Calculated properties

* TmAl₂(110) (space group Fd3̄m), Al-terminated, with TmAl beneath: r²SCAN workfunction 4.39 eV
* LaAu(110) (space group Cmcm), Au-terminated, with La beneath: r²SCAN workfunction 3.55 eV
* Zr₂VMo₃(101̄1) (space group R3̄m), terminated by half a layer of Mo, with Zr beneath: r²SCAN workfunction 3.14 eV
* V3Al2C (space group P4132), (110) surface, ending in 2 V over 2 Al: r²SCAN workfunction 4.34 eV
* Ta₂CrB₂(100) (space group P4/mbm), terminated by half a layer of Cr, with B beneath: r²SCAN workfunction 4.10 eV
* Hf₆Co₁₆Si₇(111) (space group Fm3̄m), Co-terminated, with 3 Co beneath: r²SCAN workfunction 4.11 eV
* scandium monosulphide(0001) (space group P6₃/mmc), terminated by half a layer of S, with Sc beneath: r²SCAN workfunction 4.72 eV
* GeAsTe₃(001) (space group P2₁/m), terminated by half a layer of As, with Te beneath: r2SCAN+rVV10 workfunction 4.95 eV
* La₂Mn₃Cu₉P₇(101̄0) (space group P6̄), Cu-terminated, with P beneath: r²SCAN workfunction 3.63 eV
* Ti₈C₅(101̄1) (space group R3̄m), terminated by 2 C, with 4 Ti beneath: r²SCAN workfunction 5.43 eV
* TiCuSn(101̄2) (space group P6₃mc), Cu-terminated, with Sn and 2 Ti beneath: r²SCAN workfunction 4.21 eV
* LaMgAg(112̄1) (space group P6̄2m), Mg-terminated, with Ag beneath: r²SCAN workfunction 3.48 eV
* Sc₈C₄N(011̄2) (space group R3̄m), Sc-terminated, with Sc₂C₂ beneath: r²SCAN workfunction 3.16 eV
* UPb(101) (space group I4₁/amd), Pb-terminated, with U beneath: r²SCAN workfunction 3.89 eV
* hafnium monosilicide(010) (space group Cmcm), Si-terminated, with Hf beneath: r²SCAN workfunction 4.51 eV
* ordered HfCoIrGa₀.₅Al₀.₅(100) (space group P4̄m2), HfCoIrGa-terminated, with HfCoIrAl beneath: r²SCAN workfunction 4.28 eV
* Ti₃TaN(111) (space group Pm3̄m), Ti₃Ta-terminated, with N beneath: r²SCAN workfunction 4.69 eV
* HfCoGa(101̄0) (space group P6̄2m), HfCoGa-terminated, with Ga beneath: r²SCAN workfunction 4.42 eV
* Ba3In4Sn4 (space group Immm), (100) surface, ending in Ba3In4Sn4 over Ba3In4Sn4: r²SCAN workfunction 3.12 eV
* TiCrAs₂(011̄1) (space group P3̄m1), Cr-terminated, with 2 As beneath: r²SCAN workfunction 4.11 eV
* Zr₈Pd₃Zn(001) (space group P4/mmm), Zn-terminated, with Zr beneath: r²SCAN workfunction 4.01 eV
* GdPt₄In(111) (space group F4̄3m), In-terminated, with Pt beneath: r²SCAN workfunction 4.46 eV
* Sc₂Mg₂CuAu₂Zn(101) (space group P4̄m2), terminated by half a layer of CuZn, with 2 Sc beneath: r²SCAN workfunction 3.39 eV
* columbium carbide(0001) (space group P6₃/mmc), terminated by half a layer of Nb, with C, Nb, C, Nb and C beneath: r²SCAN workfunction 3.22 eV [experiment: NbC (Fm-3m): work function 4.02 eV (298 K)]
* Tb₄FeGa₁₂(110) (space group Im3̄m), Tb₂Ga₂-terminated, with 2 Ga beneath: r²SCAN workfunction 3.45 eV
* η-Cu₂In(112̄3), CuIn-terminated, with Cu beneath: r²SCAN workfunction 4.29 eV
* ScAuSi(101̄0) (space group P6̄m2), Si-terminated, with Sc beneath: r²SCAN workfunction 4.93 eV
* Mn₃Pt(112) (space group I4/mmm), Mn₃Pt-terminated, with Mn₃Pt beneath: r²SCAN workfunction 4.44 eV
* Dy₃SnC(100) (space group Pm3̄m), DySn-terminated, with Dy₂C beneath: r²SCAN workfunction 3.05 eV
* SrLaRh₄(111) (space group F4̄3m), terminated by half a layer of Rh, with Sr beneath: r²SCAN workfunction 2.33 eV
* SrInSn(101̄4) (space group P6₃/mmc), In-terminated, with Sn, Sn, In and 4 Sr beneath: r²SCAN workfunction 3.78 eV
* InCr3VTe8 (space group R3m), (0001) surface, ending in In over 4 Te: r2SCAN+rVV10 workfunction 5.41 eV